Task: estimate the r2SCAN+rVV10 result for the reaction O-H* + O-Zr(OH)3* → (O)2Zr(OH)2* + H2O (condensation; following O-H* + ZrCl4 → O-ZrCl3* + HCl and then O-ZrCl3* + H2O → O-ZrCl2(OH)* + HCl and then O-ZrCl2(OH)* + H2O → O-ZrCl(OH)2* + HCl and then O-ZrCl(OH)2* + H2O → O-Zr(OH)3* + HCl; the grafted Zr is bonded to one O and one OH of the surface) on non-crystalline SiO<sub>2</sub> bearing 4.1 surface OH groups per nm² (1.45 nm² supercell) (remark: may be largely strain; one patch of a glass that a learned potential made).
Answer: change in zero-point energy on reaction to the separated products -0.11 eV

Q: What does HISS give for an N dangling bond backed by two Si and one Ga, with the N replaced by O, near the Si<sub>3</sub>N<sub>4</sub>/polar Al<sub>0.25</sub>Ga<sub>0.75</sub>N interfaces (1.4 Å into amorphous Si<sub>3</sub>N<sub>4</sub> from interface 1 (metal-polar Al<sub>0.25</sub>Ga<sub>0.75</sub>N(0001)/Si<sub>3</sub>N<sub>4</sub>)) (remark: one site in one model; shallow levels aren't counted; the defect moves or rebonds away from this site; the carrier is trapped on other atoms nearby; its depth differs with its charge)?
A: The q(E<sub>F</sub> = E<sub>VBM</sub>), Al<sub>0.25</sub>Ga<sub>0.75</sub>N is 1 e and the stable charge state for the Fermi level at the Al<sub>0.25</sub>Ga<sub>0.75</sub>N conduction band minimum is -2 e.

Q: What does RPBE on r2SCAN+rVV10 geometries give for a shorted capacitor of polar (Pca21) Hf0.5Zr0.5O2 (111) between Ru(0001) electrodes (6 cation planes thick, ordered alloy, hcp Ru strained to fit the film, abrupt single-domain model, polarization counted from cubic fluorite, with V in place of all the outermost cations and 1/2 O added for each outermost cation at its top interface, polarized toward the top interface) (remark: not checked against measurements; sensitive to spin; the film became distorted at an interface)?
A: The E<sub>z</sub> in the film (+z along the out-of-plane polarization) is 4.9 MV/cm.

Q: What does r2SCAN ΔSCF on HSE06 geometries give for an N atom (bonded to 4 Ga at 1.89 to 1.99 Å; 3.2 Å from the defect's centre; 1.6 Å into the GaN from the interface at the Ga face (0001) of GaN) at an N vacancy with added H (charge +2; 1.4 Å into the GaN from the interface at the Ga face (0001) of GaN) in a stack of pseudomorphic Al<sub>0.25</sub>Ga<sub>0.75</sub>N layer on a GaN(0001) substrate (remark: atoms' shifts narrowly missed their lab check; one small model of the interface; the alloy is an ordered stand-in; the passivant doesn't stay bonded at the defect)?
A: The ΔE<sub>B</sub>(N 1s) with respect to the mean E<sub>B</sub> inside the GaN without the defect is 0.90 eV.